First-principles data

a single Cr atom adsorbed on clean AlN(10-10) was studied in transition-state theory on PBEsol with r²SCAN+rVV10's prefactor (remark: the same calculation in r2SCAN+rVV10 missed its lab check on barriers; assumes that the spin changes freely along the path), where its Γ$_{hop}$ per path in the second easiest direction at 25 °C equals 2.5e-08 s⁻¹, its Γ$_{hop}$ per path in the second easiest direction at 100 °C equals 0.00034 s⁻¹, its Γ$_{hop}$ per path in the second easiest direction at 250 °C equals 17 s⁻¹ and its Γ$_{hop}$ per path in the second easiest direction at 400 °C equals 7200 s⁻¹.

a single Cl atom adsorbed on clean NiAl(110) was studied in transition-state theory on r²SCAN+rVV10 (remark: this method missed its lab check on barriers), where its Γ$_{hop}$ per path in the second easiest direction at 25 °C equals 2.6e+10 s⁻¹ and its Γ$_{hop}$ per path in the second easiest direction at 100 °C equals 7e+10 s⁻¹.